Ba2TaSnO6 (P4/mmm) | DFT-PBE (remark: doubtful: it includes the strain energy of another functional's geometry) | formation energy: -2.5 eV/atom
Sc5AlN6 (P2/m), uniaxial [001] strain of -3% | MACE-MPA-0 (machine-learned potential) | volume: 11 Å³/atom
MgVPCl (P4/mmm) | r2SCAN+rVV10 (remark: doubtful) | density of states within about 0.4 eV of the Fermi level: 0.359 states/eV per atom
beta′-MgAg | WC | density of states within about 0.4 eV of the Fermi level: 0.286 states/eV per atom
In3Ga2Al3N8 (P3m1), +2.4% uniaxial strain along [11-20] | HSE06@PBE | calculated band gap: 1.5 eV
La2MnAlO6 (P4/mmm), P = 8 GPa | DFT-PBE | lattice constant a: 3.814 Å | lattice constant c: 7.571 Å | density: 6.872 g/cm³ | mean distance to the nearest neighbour: 2.046 Å
full-Heusler FeCo2In, +3% (001) biaxial strain, out-of-plane dimension fixed | PET-OMat-S (machine-learned potential) | energy relative to the unstrained cell: 23.18 meV/atom | mean in-plane stress, positive in tension: 8.669 GPa
VIr5Ag2B2 (P4/mbm) | DFT-PBE | net magnetic moment: 0.0 μB/atom
TaNbCN (P3m1), (0001) biaxial strain, ε = -1.2% | DFT-PBE | strain normal to the (0001) plane: 1.208 %
Sr2RuSnO6 (Fm-3m) | DFT-PBEsol (remark: doubtful) | largest spin moment on one atom: 1.364 μB
YScInN3 (Cm) | DFT-PBEsol | formation energy: -1.2 eV/atom
Al3PAs2 (Imm2), +1% uniaxial strain along [010] | DFT-PBEsol (remark: without LO-TO splitting) | highest zone-center phonon frequency: 413 cm-1